First-principles data

At the DFT (r2SCAN) level, ZrTaSb (Pnma) shows a B0 of 149 GPa.
According to DFT (r2SCAN), monoclinic Al2CuISe3 (Cm) has a κL along the highest-κ direction at room temperature (r2SCAN, BTE) of 6.47 W m-1 K-1.